Computed values

The band of the Si-O stretch of O bonded to Hf and Si (mixed with the Hf-O stretch of O bonded to Hf and Si; one mode per cell) at the reacting site after the step O-H* + HfCl4 → O-HfCl3* + HCl on (101) surface of α-cristobalite SiO2 with 4.9 Q³ silanols/nm² (1.6 nm² cell) was studied in rev-vdW-DF2 (remark: the product may have lower forms), where its average interatomic distance in the bonds that stretch equals 1.631 Å.